ScNb [P21/m]
functional: DFT (r2SCAN)
Drude plasma energy ħΩ_p: 3.05 eV
rms Fermi velocity ⟨v_F²⟩^(1/2): 3.60 ×10⁵ m/s
ρλ: 20.7 ×10⁻¹⁶ Ω m²
min. plasma freq.: 2.52 eV
maximum plasma frequency: 3.50 eV
ρλ product along the best axis: 17.6 ×10⁻¹⁶ Ω m²

Fe2Co7Ni [C2/m]
functional: DFT (r2SCAN)
⟨V_Bader⟩(Fe): 11.0 Å^3
⟨V_Bader⟩(Co): 11.0 Å^3
⟨V_Bader⟩(Ni): 10.8 Å^3

Hf4LaSe8 [R-3m, #166]
functional: r2SCAN+rVV10
Fermi-level density of states g(E_F) in the presence of SOC: 0.31 per eV per atom

AsBiSn2 [R-3m, #166]
functional: r2SCAN+rVV10
mean net atomic charge of Sn from Bader analysis: 0.46 e
mean net atomic charge of Bi from Bader analysis: -0.23 e
mean net atomic charge of As from Bader analysis: -0.69 e

Ca2NF (calcium nitride fluoride) [Fd-3m, #227]
functional: hybrid DFT (HSE06)
calculated direct gap E_g^dir: 3.00 eV
calculated band gap with SOC: 3.00 eV

Zr4Ti2Zn3C3 [C2/c]
functional: DFT (r2SCAN)
formation energy: -0.6 eV per atom

CuNiSb4 [P2_1/c, #14]
functional: DFT (r2SCAN)
Drude plasma energy ħΩ_p: 4.47 eV
rms Fermi velocity ⟨v_F²⟩^(1/2): 5.92 ×10⁵ m/s
ρλ: 15.3 ×10⁻¹⁶ Ω m²
min. plasma freq.: 4.42 eV
maximum plasma frequency: 4.54 eV
ρλ product along the best axis: 14.7 ×10⁻¹⁶ Ω m²

BeF4InNa [P2_1/m, #11]
functional: r2SCAN+rVV10
effective mass of holes along c*: 1.7 m0
m*_h,b: 1.8 m0
a-axis hole effective mass: 11 m0

C11H10Cl2N2NiO [P-1, #2]
functional: r2SCAN+rVV10
effective valence band density of states (300 K): 9.3e+19 cm⁻³
ΔE to next VB (same spin): 0.16 eV
energy offset to the valence-band maximum of the other spin channel: 0.10 eV

BiIn4Sn [Pmma, #51]
functional: DFT (r2SCAN)
formation energy: 0.0 eV per atom

Mn3O8Ti [P6_3mc, #186]
functional: r2SCAN+U
m_n* parallel to the (001) plane: 2.5 m0
electron effective mass along [001]: 2.1 m0

BaCaO6Ti2 [Amm2, #38]
functional: r2SCAN shifted to the HSE06 gap
refractive index n along [100] at λ = 589 nm: 2.19
n (E ∥ b, λ = 589 nm): 2.19
refractive index along the c axis at 589 nm: 2.15

Cs3LaSb2O6 [P-3m1]
functional: r2SCAN shifted to the HSE06 gap
long-wavelength limit of the optical refractive index n_∞: 1.88
ε_inf: 3.53
real part of the complex refractive index at 589 nm: 1.93
long-wavelength refractive-index anisotropy: 0.068
birefringence (λ = 589 nm): 0.083
ν_d: 22

Ir3Sb4Sr2Zn [P-4m2, #115]
functional: DFT (r2SCAN)
mean atomic volume: 23 Å^3/atom

In2Mg5Sc [Amm2, #38]
functional: DFT (r2SCAN)
⟨V_Bader⟩(Sc): 15.4 Å^3
⟨V_Bader⟩(Mg): 11.3 Å^3
⟨V_Bader⟩(In): 52.5 Å^3

CrF6In3 [R-3, #148]
functional: r2SCAN+U
elastic stiffness C11: 47.4 GPa
elastic stiffness C12: 17.8 GPa
elastic stiffness C13: 13.8 GPa
elastic stiffness C33: 42.1 GPa
elastic stiffness C44: 4.7 GPa
elastic stiffness C14: 1.7 GPa

Cs4F12KMg3 [Im-3m, #229]
functional: DFT (r2SCAN)
imaginary part of the dielectric constant due to interband transitions at 3 eV: 0.00
imaginary part of the dielectric constant due to interband transitions at 5 eV: 0.00

Al4Au3La2Sc [P-4m2, #115]
functional: DFT (r2SCAN)
formation energy: -0.7 eV per atom

Sc2Pd4InSn [R-3m]
functional: DFT (r2SCAN)
unscreened free-electron (Drude) plasma energy: 4.88 eV
minimum Drude plasma frequency over polarization directions: 4.61 eV
energy of the lowest plasmon mode: 12.56 eV
plasmonic figure of merit −ε′/ε″ at 633 nm: 0.62
total solar absorptance of an opaque surface: 43 %
luminous transmittance T_lum for a 10 nm thin film: 50 %

As3C3Nb4Ti2 [C2/c, #15]
functional: DFT (r2SCAN)
Ti 3d projected DOS at the Fermi level (states/eV per Ti atom): 0.43
Nb 4d projected DOS at the Fermi level (states/eV per Nb atom): 0.39
C 2p projected DOS at the Fermi level (states/eV per C atom): 0.053
As 4s projected DOS at the Fermi level (states/eV per As atom): 0.011
As 4p projected DOS at the Fermi level (states/eV per As atom): 0.085

AuGe2 [Pnnm, #58]
functional: DFT (r2SCAN)
reflectivity (450 nm): 66 %
reflectivity (550 nm): 60 %
reflectivity (633 nm): 59 %
reflectivity (650 nm): 59 %

C12H8F12I2N2 [P-1, #2]
functional: r2SCAN+rVV10
nearest-neighbour C–H distance: 1.09 Å
nearest-neighbour C–N distance: 1.15 Å
nearest-neighbour C–F distance: 1.34 Å
nearest-neighbour C–I distance: 2.17 Å

AlAuCuZr [P-6m2, #187]
functional: DFT (r2SCAN)
mean atomic volume: 17 Å^3/atom

Ce2HoN4Pm [P2/m, #10]
functional: hybrid DFT (HSE06)
remark: 4f levels left out
calculated band gap: 0.0 eV

CaNi3B2 [P6422]
functional: DFT (r2SCAN)
CIE L*: 78
color coordinate a*: -2
b* (CIELAB color): 9
colour coordinate C* (CIELAB): 9

Cl6F2Ni [C2/m, #12]
functional: r2SCAN+U+rVV10
nickel 3d occupation number per atom: 8.1
centroid of the occupied Ni 3d PDOS (E_F = 0): -2.51 eV
chlorine 3p occupation number per atom: 4.9
centroid of the occupied Cl 3p PDOS (E_F = 0): -2.82 eV
fluorine 2p occupation number per atom: 5.7
centroid of the occupied F 2p PDOS (E_F = 0): -2.98 eV

HgPSSe2 [P-1, #2]
functional: r2SCAN+rVV10
hole effective mass m_h* at 19° to the [1−1−1] axis: 0.44 m0
hole effective mass m_h* at 15° to the [101] axis: 1.3 m0
hole mass 11° off the (010) normal: 1.6 m0

GaPd6Pt [P4/mmm, #123]
functional: DFT (r2SCAN)
Pd 4d projected DOS at the Fermi level (states/eV per Pd atom): 1.06
Pt 5d projected DOS at the Fermi level (states/eV per Pt atom): 1.06
Ga 4s projected DOS at the Fermi level (states/eV per Ga atom): 0.046
Ga 4p projected DOS at the Fermi level (states/eV per Ga atom): 0.17

Au3Ba2RhSn4 [P-4m2, #115]
functional: DFT (r2SCAN)
formation energy: -0.6 eV per atom

La5Co2Pd [I4/mcm]
functional: DFT (r2SCAN)
mean net atomic charge of La from Bader analysis: 0.90 e
mean net atomic charge of Co from Bader analysis: -1.40 e
mean net atomic charge of Pd from Bader analysis: -1.71 e

Al5Sr2Zn12 [R-3m, #166]
functional: DFT (r2SCAN)
Drude plasma energy ħΩ_p: 4.32 eV
rms Fermi velocity ⟨v_F²⟩^(1/2): 7.09 ×10⁵ m/s
ρλ: 20.4 ×10⁻¹⁶ Ω m²
min. plasma freq.: 4.24 eV
maximum plasma frequency: 4.47 eV
ρλ product along the best axis: 20.3 ×10⁻¹⁶ Ω m²

In4Mg3Y2 [Cmce, #64]
functional: DFT (r2SCAN)
mean net atomic charge of Y from Bader analysis: 1.48 e
mean net atomic charge of Mg from Bader analysis: 1.39 e
mean net atomic charge of In from Bader analysis: -1.78 e